AlPdNb$_{2}$ (P4/mmm) by r²SCAN -> nearest neighbours (Nb–Nb) 2.69 Å, nearest neighbours (Pd–Al) 2.69 Å
RhNi$_{4}$Zr (F$\bar{4}$3m) by r²SCAN -> mean Bader charge (Zr) 1.74 e, mean Bader charge (Ni) -0.28 e, mean Bader charge (Rh) -0.61 e
RbSeO$_{2}$F (P2$_{1}$/m) by r2SCAN shifted to the HSE06 gap -> refractive index at long wavelengths 1.61, electronic permittivity 2.60, refractive index at 589 nm 1.64, birefringence at long wavelengths 0.163, birefringence at 589 nm 0.176, Abbe number 37
AgMn2Cl6 (P-31m) by r2SCAN+U -> plasma frequency 1.42 eV, rms Fermi velocity 1.91 ×10⁵ m/s, resistivity times mean free path 51.1 ×10⁻¹⁶ Ω m², lowest plasma frequency 1.35 eV, highest plasma frequency 1.55 eV, resistivity times mean free path along best axis 45.1 ×10⁻¹⁶ Ω m²
C$_{7}$H$_{3}$NO$_{4}$Zn (Pna2$_{1}$) by r2SCAN+rVV10 -> electron effective mass 6.10 m_e
InPtRhHf (F$\bar{4}$3m) by r²SCAN -> volume 17 Å³/atom
ScSeCl (P42/mmc) by r2SCAN+SOC -> valence spin splitting 0.00 meV, valence spin splitting coefficient α 0.00 eV Å, conduction spin splitting 0.00 meV, conduction spin splitting coefficient α 0.00 eV Å
C$_{8}$H$_{6}$CuN$_{8}$ (C2/c) by r2SCAN+rVV10 -> nearest neighbours (N–H) 1.02 Å, nearest neighbours (C–N) 1.16 Å, nearest neighbours (C–C) 1.39 Å, nearest neighbours (Cu–N) 1.96 Å
C$_{8}$H$_{7}$IO$_{4}$ (Fdd2) by r2SCAN+rVV10 -> nearest neighbours (C–H) 1.08 Å, nearest neighbours (C–O) 1.21 Å, nearest neighbours (C–C) 1.33 Å, nearest neighbours (C–I) 2.08 Å
PaInTl$_{2}$Se$_{4}$ (P2/m) by r2SCAN+rVV10 -> states at the Fermi level per eV per atom of its element (Tl 6s) 0.020, states at the Fermi level per eV per atom of its element (Tl 6p) 0.078, states at the Fermi level per eV per atom of its element (In 5s) 0.89, states at the Fermi level per eV per atom of its element (In 5p) 0.016, states at the Fermi level per eV per atom of its element (Pa 6d) 0.46, states at the Fermi level per eV per atom of its element (Pa 5f) 0.91
Os$_{2}$CeB$_{2}$ (Fddd) by r²SCAN -> states at the Fermi level per eV per atom of its element (Ce 5d) 0.37, states at the Fermi level per eV per atom of its element (Ce 4f) 3.04, states at the Fermi level per eV per atom of its element (Os 5d) 0.36, states at the Fermi level per eV per atom of its element (B 2p) 0.11
Sn$_{2}$MnBr$_{6}$ (C2/m) by r2SCAN+U+rVV10 shifted to the HSE06 gap -> onset of direct absorption at 1 per μm 3.33 eV, calculated onset above band gap 0.07 eV, onset of direct absorption at 10 per μm 3.92 eV, direct absorption at 589 nm 0.00 per μm, efficiency of an ideal solar cell 0.5 μm thick by direct absorption 2.0 %
Cu$_{3}$Rh$_{2}$Y (P6/mmm) by r²SCAN -> resistivity times mean free path along worst axis 14.0 ×10⁻¹⁶ Ω m², spin polarisation of current 32 %
Dy$_{2}$Te$_{4}$O$_{11}$ (C2/c) by r²SCAN -> bulk modulus 63 GPa
ZnNi$_{3}$CaC (P6/mmm) by r²SCAN -> shear modulus 62.8 GPa, Young's modulus 163 GPa, Poisson ratio 0.30, density 6.46 g/cm³, hydrostatic bulk modulus 136 GPa, universal anisotropy index 0.44
KSr2AcSe4 (P2/m) by r2SCAN+rVV10 -> distance to the next valence band 0.00 eV